* InNi8 (space group I4/mmm, no. 139): DFT (LDA) calculated band gap 0.00 eV
* SrZn2P2 (space group I4/mmm): DFT-PBEsol shear modulus (Hill average) 22.95 GPa, Young's modulus (Hill average) 61.46 GPa, elastic constant C11 153.6 GPa, elastic constant C12 18.36 GPa, elastic constant C13 32.74 GPa, elastic constant C33 103.4 GPa